Calculated properties

Compound, Space group, Case, Method, Main component V_zz of the indium EFG tensor [10²¹ V/m²], EFG asymmetry parameter η at In, Magnitude of e²qQ/h for ¹¹⁵In [MHz], Resonance frequency of the uppermost ¹¹⁵In NQR line [MHz]
Rb2In3Re5O20, C2/c, element: In, DFT-r2SCAN, -3.30, 0.60, 61.6, 10